Calculated properties

K2NiF4-type Sr2RuO4, Sc_Sr center, substitution level 1/10 by HSE06 => density of states within about 0.4 eV of the Fermi level 0.271 states/eV per atom
TiAl2 (P63/mmc) by r2SCAN => density of states within about 0.4 eV of the Fermi level 0.436 states/eV per atom
Y2IrRh3Ge4 (P-4m2), neutral V_Y center, 30 atoms per supercell by HSE12s => density of states within about 0.4 eV of the Fermi level 0.320 states/eV per atom
YRhAl5 (P4/mmm) by PBEsol => density of states within about 0.4 eV of the Fermi level 0.281 states/eV per atom, shear modulus (Hill average) 67.38 GPa, Young's modulus (Hill average) 165.5 GPa, elastic constant C11 195.1 GPa, elastic constant C12 47.63 GPa, elastic constant C13 55.86 GPa